First-principles data

Compound, Space group, Theory, Formation energy per atom [eV atom⁻¹]
C10H12AgAsF6N4, C2/c, r²SCAN+rVV10, -0.59
YZr4N6 (yttrium zirconium nitride), Cmcm, r2SCAN meta-GGA, -1.92
C8H10BrN3O2, Cc, r²SCAN+rVV10, -0.30
Ni5Ga2Si, I4/mmm, r2SCAN meta-GGA, -0.34